Crystal  System  Method  Remark  Result
gas-phase reaction GaCl2(NC4H8) → GaCl2 + NC4H8  NC4H8: pyrrolidino  ωB97M-V//PBE0-D3(BJ)  not checked against measurements  BDE at 298 K 298.7 kJ/mol; reaction Gibbs energy, ΔrG, at T = 298 K and p = 1 bar 245 kJ/mol; reaction Gibbs energy, ΔrG, at T = 500 K and p = 1 bar 205 kJ/mol; reaction Gibbs energy, ΔrG, at T = 700 K and p = 1 bar 165 kJ/mol
gas-phase reaction BiF3 → BiF2 + F  -  r2SCAN-D4//PBE0-D3(BJ)  not checked against measurements  BDE at 298 K 435.2 kJ/mol
the gas-phase reaction AlMe2(NiPr2) → AlMe2 + NiPr2  -  PBE0-D3(BJ)  not checked against measurements  BDE at 298 K 366.1 kJ/mol; entropy of reaction at 298 K and 1 bar 194 J/(mol K)
the gas-phase reaction Si(nPr)(OMe)3 → Si(OMe)3 + nPr  -  ωB97M(2)//PBE0-D3(BJ)  -  BDE at 298 K 396.9 kJ/mol
the gas-phase reaction Zr(vinyl)4 → Zr(vinyl)3 + vinyl  -  ωB97M-V//PBE0-D3(BJ)  not checked against measurements  BDE at 298 K 312.2 kJ/mol; reaction Gibbs energy, ΔrG, at T = 298 K and p = 1 bar 265 kJ/mol; reaction Gibbs energy, ΔrG, at T = 500 K and p = 1 bar 229 kJ/mol; reaction Gibbs energy, ΔrG, at T = 700 K and p = 1 bar 194 kJ/mol
gas-phase reaction BMe2(NEt2) → BMe2 + NEt2  -  ωB97M-V//PBE0-D3(BJ)  not checked against measurements  BDE at 298 K 517.3 kJ/mol; reaction Gibbs energy, ΔrG, at T = 298 K and p = 1 bar 457 kJ/mol; reaction Gibbs energy, ΔrG, at T = 500 K and p = 1 bar 416 kJ/mol; reaction Gibbs energy, ΔrG, at T = 700 K and p = 1 bar 374 kJ/mol
gas-phase reaction Co(vtms)(CO)2(NO) → Co(vtms)(CO)(NO) + CO  vtms: vinyltrimethylsilane  PBE0-D3(BJ)  this method missed its lab check; the functionals disagree widely  BDE at 298 K 100.6 kJ/mol; entropy of reaction at 298 K and 1 bar 158 J/(mol K)
gas-phase reaction Pt(CO)3(CNMe) → Pt(CO)2(CNMe) + CO  CNMe: methyl isocyanide  r2SCAN-D4//PBE0-D3(BJ)  not checked against measurements  BDE at 298 K 70.7 kJ/mol
gas-phase reaction BCl2Br → BCl2 + Br  -  ωB97M(2)//PBE0-D3(BJ)  not checked against measurements  BDE at 298 K 419.5 kJ/mol
gas-phase reaction GeH3F → GeH3 + F  -  ωB97M-V//PBE0-D3(BJ)  -  BDE at 298 K 518.7 kJ/mol; reaction Gibbs energy, ΔrG, at T = 298 K and p = 1 bar 478 kJ/mol; reaction Gibbs energy, ΔrG, at T = 500 K and p = 1 bar 450 kJ/mol; reaction Gibbs energy, ΔrG, at T = 700 K and p = 1 bar 422 kJ/mol
gas-phase reaction SiCl2(SMe2) → SiCl2 + Me2S  -  ωB97M-V//PBE0-D3(BJ)  not checked against measurements  BDE at 298 K 69.6 kJ/mol; reaction Gibbs energy, ΔrG, at T = 298 K and p = 1 bar 24 kJ/mol; reaction Gibbs energy, ΔrG, at T = 500 K and p = 1 bar -8 kJ/mol; reaction Gibbs energy, ΔrG, at T = 700 K and p = 1 bar -39 kJ/mol
gas-phase reaction GaI2 → GaI + I  -  ωB97M-V//PBE0-D3(BJ)  not checked against measurements  BDE at 298 K 86.3 kJ/mol; reaction Gibbs energy, ΔrG, at T = 298 K and p = 1 bar 56 kJ/mol; reaction Gibbs energy, ΔrG, at T = 500 K and p = 1 bar 34 kJ/mol; reaction Gibbs energy, ΔrG, at T = 700 K and p = 1 bar 13 kJ/mol